Computed values

Ta4VS8 (No. 194) | r2SCAN | logarithmic volume derivative of the magnetic moment 1.36 | bulk modulus −V(∂P/∂V) 86.3 GPa
Cu6Au2Ga (C2/m) | r2SCAN | bare plasma frequency ωpl 6.33 eV | root-mean-square Fermi velocity 8.83 ×10⁵ m/s | product of resistivity and mean free path 11.4 ×10⁻¹⁶ Ω m² | ħω_p,min 5.67 eV | ωp,max 7.10 eV | resistivity–mean free path product along the best axis 9.15 ×10⁻¹⁶ Ω m²
Cs3Tl2NpSe6 (No. 12) | r²SCAN+rVV10 | Np–Se nearest-neighbor distance 2.84 Å | Tl–Se nearest-neighbor distance 2.95 Å | Cs–Se nearest-neighbor distance 3.54 Å
Ti5Sn2Sb (No. 55), recoil-free γ-ray resonance absorption by antimony-121 | r2SCAN | antimony isomer shift referenced to InSb 1.94 mm/s | quadrupole coupling eQV_zz at the Sb site 7.16 mm/s | EFG Vzz (Sb) -16.3 ×10²¹ V/m² | Sb quadrupolar asymmetry parameter ηQ 0.58
BaPdAs (No. 109) | r²SCAN+rVV10 | abs(CQ) for As 65.0 MHz | highest ν_NQR(As) 33.3 MHz
LaGaI4 (No. 12) | r²SCAN+rVV10 | cell volume per atom 42.8 Å³/atom
CsAcW2O7 (No. 123) | r²SCAN+U | me* (∥ ab) 1.5 mₑ | electron effective mass me* along the c direction 10 mₑ
Ba2HfTcO6 (No. 225) | r2SCAN | electron band mass 0.66 mₑ